Computed values

We ran PBEsol on the (010) face of CdF4Ni (space group No. 65) (10.4 Å slab) and found that its net magnetization is 0.33 Bohr magnetons per atom.
When the (010) surface of Mn2TiS4 (space group Cm) (4.8 Å film) is calculated with r2SCAN, the net magnetization is 1.43 Bohr magnetons per atom.
When the (010) face of BiFeO6Pb2 (space group No. 12) (11.3 Å slab) is calculated with HSE06 (remark: not the ground state), the net magnetization is 0.30 Bohr magnetons per atom.
We ran PBEsol on the (110) face of Fe4NiPt (space group No. 47) (4.2 Å slab) (remark: doubtful) and found that its net magnetization is 2.13 Bohr magnetons per atom.
We ran PBEsol on ordered USi0.5Ge0.5O4 (space group No. 82) and found that its net magnetization is 0.33 Bohr magnetons per atom.
We ran r2SCAN+D3(BJ)-ATM on the (001) face of O6TaTi2 (space group No. 136) (8.9 Å slab) and found that its net magnetization is 0.11 Bohr magnetons per atom.
When F2H2OV2 (space group No. 15) is calculated with vdW-DF2, the net magnetization is 0.57 Bohr magnetons per atom.
We ran SOGGA on the (110) face of Cr5Ir (space group No. 123) (4.0 Å slab) and found that its net magnetization is 0.00 Bohr magnetons per atom.
We ran SOGGA on Co3Fe4Ni2Pt (space group No. 99) and found that its net magnetization is 1.79 Bohr magnetons per atom.
We ran rVV10 on a sheet of Fe3GeTe2 (space group P63/mmc) (2 layers) and found that its net magnetization is 1.07 Bohr magnetons per atom.
We ran HSEsol on Fe2NiPt3 (space group No. 123) and found that its net magnetization is 1.49 Bohr magnetons per atom.
We ran BEEF-vdW on a thin (10-10)-oriented layer of CoGeNi (slab thickness of about 11 Å, indexed in the ordered cell, Co atoms nearest the surface replaced with Pt) and found that its net magnetization is 0.05 Bohr magnetons per atom.
When the (110) face of Al4Co3Cu (space group No. 10) (4.6 Å slab) is calculated with r2SCAN+rVV10, the net magnetization is 0.25 Bohr magnetons per atom.
When B2Fe5 (space group No. 65) is calculated with PBEsol, the net magnetization is 1.44 Bohr magnetons per atom.
When the (100) surface of LiFeO3 (space group Pnna) (4.8 Å film) is calculated with r2SCAN (remark: not the ground state), the net magnetization is 0.60 Bohr magnetons per atom.
When CoNi2 (space group No. 71) is calculated with PBEsol+SOC, the net magnetization is 0.97 Bohr magnetons per atom.
We ran HSE06 on FeLiO6Sn2 (space group No. 15) (remark: not the ground state) and found that its net magnetization is 0.50 Bohr magnetons per atom.
We ran PBEsol+U on the (110) face of F8NiY2 (space group No. 12) (11.0 Å slab) and found that its net magnetization is 0.18 Bohr magnetons per atom.
We ran r2SCAN on Co4IrNi2 (space group No. 160) and found that its net magnetization is 1.35 Bohr magnetons per atom.
When Fe2NiTe2 (space group No. 72) is calculated with rVV10, the net magnetization is 0.99 Bohr magnetons per atom.
When the (110) face of Fe2MnNi3 (space group No. 38) (4.9 Å slab) is calculated with r2SCAN, the net magnetization is 2.09 Bohr magnetons per atom.
When CoCrNiPt (space group No. 47) is calculated with HISS, the net magnetization is 1.84 Bohr magnetons per atom.
We ran r2SCAN on Fe4Pt2Ni (space group I4mm) and found that its net magnetization is 1.76 Bohr magnetons per atom.
When Al4Fe3Mn4Ti4V (space group No. 215) is calculated with r2SCAN (remark: doubtful), the net magnetization is 0.99 Bohr magnetons per atom.